First-principles data

1. Br1 Cl1 O6 Tl2 (R3m): HSE06 (remark: doubtful: it includes the strain energy of another functional's geometry) excess enthalpy over a mechanical mixture of R3m TlO$_3$Cl and R3m TlO$_3$Br 3.220 meV atom⁻¹